First-principles data

crystal; space group; theory; remark; formation energy from the elements [eV per atom]; experiment
CdZn₂STeSe; I2₁2₁2₁, #24; PBEsol; -; -0.42; -
Gd₃YSc₄O₁₂; Pm, #6; SevenNet-l3i5+D3(BJ) (machine-learned potential); -; -3.62; -
TaNbP2; Pc; PBEsol; -; -1.06; -
BaS₂O; Aea2, #41; LDA; doubtful: it includes the strain energy of another functional's geometry; -1.22; -
HfZr₂Fe₉; R3̄m, #166; r2SCAN; -; -0.14; -
Zr₄CuGa; P4/mcc, #124; PBEsol; -; -0.30; -
LaScCu₃Ni; P3m1, #156; PET-OMat-S (machine-learned potential); -; -0.26; -
HfTiN; C2/m, #12; r2SCAN; -; -1.38; -
Cd₃ZnS₃Te; R3m, #160; PET-MAD-S 1.6 (machine-learned potential); -; -0.76; -
YSiTe3; P-31m; optB88-vdW; doubtful: it includes the strain energy of another functional's geometry; -0.80; -
PtBr₃; C2/c, #15; PET-OMat-S+D3(BJ) (machine-learned potential); -; -0.49; PtBr3 (R-3): formation enthalpy -30.9 kcal/mol, or -0.335 eV/atom (298 K)
Os₃Pd₄; C2/m, #12; LDA; doubtful: it includes the strain energy of another functional's geometry; 0.18; -